First-principles data

Si(111), H-capped at every top Si atom, with Br in place of 7.8 H per nm², removal of one surface atom as SiBr2(g), surface area of 1.15 nm² per cell; rev-vdW-DF2//r²SCAN+rVV10 (remark: not checked against measurements; an upper bound; its electronic state is in doubt); removal energy (at the easiest site found, with any ligands taken from the surface) 5.04 eV